Simulation summary

| Compound | Space group | Functional | Remark | Energy of mixing from GeSi3 and GeSn3 in the R3m structure [meV/atom] |
|---|---|---|---|---|
| rhombohedral ordered Ge0.25Sn0.375Si0.375 | R3m | PBEsol | doubtful: the cell and its end members may not have kept one structure | 93.35 |